Computed values

An O atom (bonded to 2 In and 1 Ga; 3.90 Å from the defect) at interstitial H (charge -1; as a hydroxyl; nearest metals In at 2.5 Å, In at 2.7 Å, Zn at 2.7 Å, In at 2.7 Å and In at 2.9 Å) in reduced-density amorphous InGaZnO4 (ρ = 5.53 g cm⁻³) was studied in DFT (r2SCAN) (remark: not checked against measurements; a learned potential made the glass; metals trap two of the electrons, and in HSE06 such forms are almost never as stable as charge +1; includes a lasting rearrangement of the glass; without the cell's charged background, about 0.2 eV higher per unit of positive charge; with the core hole its sign may differ), where its initial-state chemical shift of the O 1s binding energy from its mean in the defect-free film equals -0.48 eV and its O 1s binding energy shift in the initial-state approximation, relative to the same atom without the defect equals -0.45 eV.